Computed values

Compound; Symmetry; Case; expt.; Theory; Remark; Calculated Eg [eV]
(100)-oriented Al2BP2As surface; I-4m2, No. 119; 9.1 Å thick film; -; HSEsol; -; 0.53
Fe5PtPd3Ni; P4mm; (110) surface, 3.7 Å film; -; HSE; -; 0.00
(10-10)-oriented LaAg2Sn surface; P6_3/mmc, No. 194; 12.4 Å thick film; -; SOGGA; -; 0.00
Ta2Ni3Al; P63/mmc; (10-10) surface, 4.2 Å film; -; GGA-PBEsol; -; 0.00
CsAuO; I4/mmm, No. 139; -; -; HSE; -; 2.48
InMnF3; C2/m; (100) surface, 10.8 Å film; -; HISS; not the ground state; 3.46
Ta2WB2; P4/mbm, No. 127; -; -; HSE; -; 0.00
V3N5; Cmcm, No. 63; -; -; GGA-PBEsol; -; 0.00
La2Sc4Ge3O2; I4/mmm, No. 139; -; -; DFT-LDA; -; 0.00
BaFeP; P4/nmm; (100) surface, 5.7 Å film; -; TM; -; 0.00
(001)-oriented CsAuSe2S surface; C2/c, No. 15; 14.1 Å thick film; -; optB88-vdW; -; 1.63
(11-20)-oriented V3Ru3Ga2 surface; R3m, No. 160; 10.5 Å thick film; -; HSE; -; 0.00
Hf2AlC MAX phase; -; -; -; HSE12; -; 0.00
(110)-oriented BaLa3 surface; P4/mmm, No. 123; 13.1 Å thick film; -; vdW-DF-cx; -; 0.00
CsCNSe; Pnma, No. 62; -; -; EV93; -; 4.19
Zr2NiPt; Pmc2_1, No. 26; -; -; HSE03; -; 0.00
(11-20)-oriented RbLiPdF6 surface; P312, No. 149; 7.9 Å thick film; -; HSE; -; 0.85
(010)-oriented RuRh2Co2Al5 surface; Cm, No. 8; 6.2 Å thick film; -; HSE; -; 0.00
Co4PdNi; Amm2; -; -; HSE; -; 0.00
ordered Sn0.25Si0.75AsS; P1, No. 1; -; -; PBE0-1/3; -; 3.07
BeZnTeSe; Pmc21; -; -; DD-r²SCANH; -; 2.75
(11-20)-oriented Ge3Si6C surface; R3m, No. 160; 3.7 Å thick film; -; HSE; -; 1.05
geikielite (magnesium titanate); R-3, No. 148; (10-11)-oriented surface, 12.5 Å thick film; bulk MgTiO3 (R-3): band gap = 3.7 eV (298 K); HISS; -; 5.94
(010)-oriented ordered Ga0.2Al0.8P0.8As0.2 surface; Imm2, No. 44; 9.7 Å thick film; -; TPSS; -; 0.88
HoAuPb; F-43m; -; -; HSE12s; -; 0.00
InAlPSb; R3m; -; -; HSEsol+SOC; -; 0.00
TaVSi; Pnma; (001) surface, 15.7 Å film; -; r²SCAN; -; 0.00
Sc2BiO2; I4/mmm; (101) surface, 7.0 Å film; -; HSE; -; 0.00
Pb5S4Te; Immm; (100) surface, 8.5 Å film; -; N12-SX; -; 1.27
(001)-oriented CuGaOS surface; P2_1/c, No. 14; 5.9 Å thick film; -; HSE; -; 3.39
Ca2PtAu; P4/mmm; (110) surface, 7.4 Å film; -; r²SCAN+SOC; -; 0.00
manganese aluminum (MnAl); Pmma, No. 51; (100)-oriented surface, 14.9 Å thick film; -; GGA-PBEsol; -; 0.00